{"formula": "orthorhombic In4GaTe5 (indium gallium telluride)", "sg": "Immm", "case": "(010) facet, thickness t = 12.3 Å", "xc": "HSE", "electron work function [eV]": 4.45}
{"formula": "(110) cubic intermetallic Mg2YAg surface", "sg": "F-43m", "case": "thickness t = 12.4 Å", "xc": "HSEsol+SOC", "electron work function [eV]": 3.46}
{"formula": "Ni8N", "sg": "Fm-3m", "case": "(111) surface, 8.2 Å film", "xc": "HISS", "remark": "doubtful: this k-mesh is coarse for a metal", "electron work function [eV]": 4.46}
{"formula": "rhombohedral TiCoSi4 (titanium cobalt silicide)", "sg": "R-3m", "case": "(11-20) facet, thickness t = 5.4 Å", "xc": "HSE", "electron work function [eV]": 4.51}
{"formula": "(110) tetragonal intermetallic Y2PdAg surface", "sg": "P4/mmm", "case": "thickness t = 14.9 Å", "xc": "GGA-PBEsol", "electron work function [eV]": 3.27}
{"formula": "(010) monoclinic intermetallic Ta3NbV surface", "sg": "C2/m", "case": "thickness t = 4.5 Å", "xc": "GGA-PBEsol", "electron work function [eV]": 4.60}
{"formula": "Ti2NiAl3", "sg": "P63/mmc", "case": "(10-10) surface, 4.4 Å film", "xc": "r²SCAN", "remark": "doubtful", "electron work function [eV]": 4.13}
{"formula": "(100) monoclinic intermetallic IrRh2Co4 surface", "sg": "C2/m", "case": "thickness t = 4.2 Å", "xc": "r²SCAN", "electron work function [eV]": 4.60}
{"formula": "Rh2AgSi", "sg": "P4/mmm", "case": "(110) surface, 6.1 Å film", "xc": "GGA-PBEsol", "electron work function [eV]": 5.01}
{"formula": "Ta8Pt", "sg": "Fmmm", "case": "(001) surface, 13.6 Å film", "xc": "GGA-PBEsol", "electron work function [eV]": 4.81}
{"formula": "(110) tetragonal intermetallic Ti2RuAu surface", "sg": "P4/mmm", "case": "thickness t = 10.7 Å", "xc": "GGA-PBEsol", "electron work function [eV]": 4.40}
{"formula": "monoclinic CaAgGe2 (calcium silver germanide)", "sg": "P2_1/m", "case": "(010) facet, thickness t = 6.4 Å", "xc": "GGA-PBEsol", "electron work function [eV]": 3.69}
{"formula": "monoclinic Sc2Ni6Si (scandium nickel silicide)", "sg": "C2/m", "case": "(001) facet, thickness t = 10.7 Å", "xc": "r²SCAN", "electron work function [eV]": 4.62}
{"formula": "(001) orthorhombic intermetallic Cu2In surface", "sg": "Cmcm", "case": "thickness t = 6.4 Å", "xc": "BEEF-vdW", "electron work function [eV]": 4.50}
{"formula": "(100) tetragonal intermetallic FeRhCu2 surface", "sg": "I-4m2", "case": "thickness t = 7.3 Å", "xc": "r²SCAN", "electron work function [eV]": 4.55}
{"formula": "(101) tetragonal intermetallic Pt5Al surface", "sg": "P4/mmm", "case": "thickness t = 10.8 Å", "xc": "MGGAC", "electron work function [eV]": 5.18}
{"formula": "(10-11) rhombohedral intermetallic Au2Ag3 surface", "sg": "R-3m", "case": "thickness t = 9.9 Å", "xc": "HSE", "electron work function [eV]": 4.45}
{"formula": "sodium titanium disulfide (NaTiS2)", "case": "thin (11-20)-oriented layer, roughly 10 Å in thickness, outermost Na sites occupied by Ag", "xc": "HSE", "electron work function [eV]": 4.43}
{"formula": "monoclinic Pd2NiF8 (palladium nickel fluoride)", "sg": "C2/m", "case": "(100) facet, thickness t = 4.5 Å", "xc": "LDA+SOC", "remark": "not the ground state; doubtful", "electron work function [eV]": 7.49}
{"formula": "Ru7Co", "sg": "P-6m2", "case": "(11-20) surface, 5.4 Å film", "xc": "r²SCAN", "remark": "doubtful", "electron work function [eV]": 4.48}
{"formula": "intermetallic MgPtIn", "case": "thin (100)-oriented layer, roughly 14 angstroms thick", "xc": "BEEF-vdW", "electron work function [eV]": 4.13}
{"formula": "(10-11) rhombohedral intermetallic Mg4YCu2 surface", "sg": "R-3m", "case": "thickness t = 4.1 Å", "xc": "GGA-PBEsol", "electron work function [eV]": 3.47}
{"formula": "Pt2SnBi", "sg": "P-6m2", "case": "(11-20) surface, 4.2 Å film", "xc": "r2SCAN+SOC", "remark": "doubtful", "electron work function [eV]": 4.21}
{"formula": "tetragonal BaFe2Se4 (barium iron selenide)", "sg": "I4/m", "case": "(100) facet, thickness t = 11.5 Å", "xc": "r²SCAN", "electron work function [eV]": 5.30}
{"formula": "(110) tetragonal intermetallic MgSc5Ni4 surface", "sg": "P4/mmm", "case": "thickness t = 8.9 Å", "xc": "r²SCAN", "electron work function [eV]": 3.45}
{"formula": "Sr2CaAu2", "sg": "P4/mbm", "case": "(101) surface, 11.8 Å film", "xc": "HSE", "electron work function [eV]": 2.73}
{"formula": "Sc3BC3", "sg": "P4/mmm", "case": "(110) surface, 7.0 Å film", "xc": "LDA", "electron work function [eV]": 4.09}
{"formula": "intermetallic Au4Ag5In", "case": "thin (100)-oriented layer, approximately 7 Å thick, indexed in the ordered unit cell, with Li on the outermost Ag sites", "xc": "GGA-PBEsol", "electron work function [eV]": 3.70}
{"formula": "(100) monoclinic W2GeSi3 surface", "sg": "P2_1/m", "case": "thickness t = 9.1 Å", "xc": "HSE", "electron work function [eV]": 4.55}
{"formula": "In2CoNiSb2 (indium cobalt nickel antimonide)", "case": "thin (11-20)-oriented layer, ~9 Å thick ({110} of the parent cubic lattice)", "xc": "HISS", "electron work function [eV]": 4.70}
{"formula": "Hf2NiGeSi", "case": "thin (010)-oriented layer, approximately 8 Å thick, indexed in the ordered unit cell, with Pd on the outermost Ge sites", "xc": "HSE", "electron work function [eV]": 4.22}
{"formula": "CrAl", "sg": "P4/nmm", "case": "(101) surface, 10.6 Å film", "xc": "HSE", "electron work function [eV]": 3.69}